Simulation summary

Formula  Space group  Case  Theory  Result  measured
B2 titanium nickelide  -  -  DFT-r2SCAN  density 6.63 g/cm^3; cohesive energy of the solid 5.00 eV per atom; density of states at the Fermi level 1.23 per eV per atom  density = 6.45 g/cm³ (high-temperature phase, Nitinol, near-equiatomic)
monoclinic LiNiMnO$_{4}$  P2/m, monoclinic  -  r2SCAN+U  density 4.50 g/cm^3  -
CaEr6Rh2Po2  Imm2  -  DFT-r2SCAN  density 9.19 g/cm^3; energy relative to competing phases 77 meV/atom; density of states at the Fermi level 0.61 per eV per atom  -
CrWF6  R-3  -  r2SCAN+U  density 5.62 g/cm^3  -
hexagonal NaNbSe$_{2}$  P$\bar{6}$m2, hexagonal  -  DFT-r2SCAN  density 5.53 g/cm^3; cohesive energy of the solid 4.32 eV per atom  -
tetragonal Mg$_{2}$VO$_{4}$  P4$_{1}$22, tetragonal  -  r2SCAN+U  density 3.69 g/cm^3; energy relative to competing phases 21 meV/atom  Mg2VO4 (spinel, Fd-3m): density = 3.66 g/cm³ (X-ray density)
tetragonal Sm$_{2}$Pt$_{2}$Hg  P4/mbm, tetragonal  -  DFT-r2SCAN  density 12.98 g/cm^3; energy relative to competing phases -7 meV/atom; density of states at the Fermi level 0.72 per eV per atom  -
monoclinic C$_{2}$H$_{4}$O$_{2}$Se$_{2}$  P2$_{1}$, monoclinic  -  r2SCAN+D3  density 2.43 g/cm^3  -
CeMgAg  P-62m  -  DFT-PBE  density 5.98 g/cm^3; energy relative to competing phases 19 meV/atom; cohesive energy of the solid 2.95 eV per atom; density of states at the Fermi level 2.41 per eV per atom  -
orthorhombic Na$_{5}$Fe$_{6}$Ge$_{2}$As$_{4}$  Cmm2, orthorhombic  -  DFT-r2SCAN  density 4.42 g/cm^3; cohesive energy of the solid 3.32 eV per atom; density of states at the Fermi level 0.379 per eV per atom  -
trigonal VSi$_{2}$O$_{2}$N$_{2}$  P$\bar{3}$m1, trigonal  -  r2SCAN+rVV10  density 3.91 g/cm^3; energy relative to competing phases 131 meV/atom; cohesive energy of the solid 6.21 eV per atom  -
monoclinic Mn$_{2}$O$_{3}$ (manganic oxide)  C2/c, monoclinic  -  r2SCAN+rVV10  density 5.20 g/cm^3  Mn2O3 (cubic, Ia-3): density = 4.81 g/cm³ (specific gravity)
TiSnO3  C2/m  -  DFT-PBE  density 3.80 g/cm^3; energy relative to competing phases -8 meV/atom; cohesive energy of the solid 5.91 eV per atom  -
B33 ZrAl  -  -  DFT-r2SCAN  density 5.00 g/cm^3; energy relative to competing phases 21 meV/atom; cohesive energy of the solid 5.16 eV per atom; density of states at the Fermi level 0.58 per eV per atom  density = 5.022 g/cm³ (X-ray density)
HfHgZn  P63/mmc  -  DFT-r2SCAN  density 13.32 g/cm^3; energy relative to competing phases 54 meV/atom; cohesive energy of the solid 2.92 eV per atom; density of states at the Fermi level 0.68 per eV per atom  -
orthorhombic AgBaGdTe$_{3}$  Cmcm, orthorhombic  -  r2SCAN+rVV10  density 6.71 g/cm^3; cohesive energy of the solid 4.35 eV per atom  -
monoclinic CsLiO  P2$_{1}$/m, monoclinic  -  r2SCAN+rVV10  density 4.52 g/cm^3; energy relative to competing phases 35 meV/atom; cohesive energy of the solid 3.31 eV per atom  -
orthorhombic HgAuSCl  Pbcm, orthorhombic  -  r2SCAN+D3  density 7.64 g/cm^3; energy relative to competing phases 42 meV/atom  -
trigonal LaSbBr$_{6}$  P3, trigonal  -  DFT-r2SCAN  density 4.44 g/cm^3; energy relative to competing phases 32 meV/atom; cohesive energy of the solid 3.27 eV per atom  -
tetragonal Pd$_{2}$Si (dipalladium silicide)  I4/mmm, tetragonal  spin-unpolarized  DFT-r2SCAN  density 8.71 g/cm^3; cohesive energy of the solid 4.91 eV per atom; density of states at the Fermi level 0.36 per eV per atom  Pd2Si (Fe2P type, P-62m): density = 9.589 g/cm³ (X-ray density)
orthorhombic CeGdAu  Pnma, orthorhombic  -  DFT-r2SCAN  density 9.76 g/cm^3; energy relative to competing phases 39 meV/atom; cohesive energy of the solid 4.36 eV per atom; density of states at the Fermi level 0.87 per eV per atom  -
monoclinic KCu$_{2}$(SO$_{4}$)$_{2}$(OH)·H$_{2}$O  Cm, monoclinic  -  r2SCAN+rVV10  density 3.51 g/cm^3; energy relative to competing phases -18 meV/atom; cohesive energy of the solid 4.22 eV per atom  -
orthorhombic SrCaF$_{4}$  Pnma, orthorhombic  -  DFT-r2SCAN  density 4.24 g/cm^3; energy relative to competing phases 48 meV/atom; cohesive energy of the solid 5.43 eV per atom  -
monoclinic GdTi$_{2}$Os$_{4}$B  P2/m, monoclinic  -  DFT-r2SCAN  density 14.39 g/cm^3; energy relative to competing phases 156 meV/atom; cohesive energy of the solid 6.96 eV per atom; density of states at the Fermi level 0.52 per eV per atom  -
tetragonal Sr$_{2}$MnTaO$_{6}$  I4/m, tetragonal  -  DFT-PBE  density 6.58 g/cm^3; energy relative to competing phases 0 meV/atom; cohesive energy of the solid 6.10 eV per atom  -
monoclinic FeBrF  C2/m, monoclinic  -  r2SCAN+rVV10  density 4.63 g/cm^3; energy relative to competing phases 68 meV/atom; cohesive energy of the solid 3.91 eV per atom  -
rhombohedral Ba$_{3}$Ge$_{2}$O$_{4}$Te$_{3}$  R3m, rhombohedral  -  r2SCAN+rVV10  density 5.35 g/cm^3; energy relative to competing phases -20 meV/atom; cohesive energy of the solid 4.85 eV per atom  density = 5.366 g/cm³ (trigonal, calculated from lattice parameters, X-ray)
hexagonal Nb$_{2}$Os$_{3}$Si  P6$_{3}$/mmc, hexagonal  -  DFT-r2SCAN  density 14.20 g/cm^3; energy relative to competing phases 147 meV/atom; cohesive energy of the solid 7.23 eV per atom; density of states at the Fermi level 1.01 per eV per atom  -
cubic RbCuF$_{2}$  Pa$\bar{3}$, cubic  spin-unpolarized  DFT-r2SCAN  density 3.65 g/cm^3; cohesive energy of the solid 3.61 eV per atom  -
tetragonal KScCl$_{2}$F$_{2}$  P4/mmm, tetragonal  -  DFT-r2SCAN  density 2.37 g/cm^3  -
Na4GeO4  P-1  -  DFT-r2SCAN  density 3.14 g/cm^3; energy relative to competing phases -123 meV/atom; cohesive energy of the solid 4.05 eV per atom  -
tetragonal TiCo$_{4}$P$_{2}$  P4$_{2}$/mnm, tetragonal  -  DFT-PBEsol  density 7.37 g/cm^3; density of states at the Fermi level 1.21 per eV per atom  -